Task: estimate the r2SCAN result for La solute in hexagonal HfB2 (P6/mmm, #191) (rich limits set by the pure elements or spontaneous vacancies, ignoring other compounds) (remark: this method missed its lab check; may not be converged with the cell's size; this route is in doubt).
Answer: equilibrium activation energy of diffusion by Hf vacancies, from its most stable site (Hf-rich) 10.96 eV and equilibrium activation energy of diffusion by Hf vacancies, from its most stable site (B-rich) 7.75 eV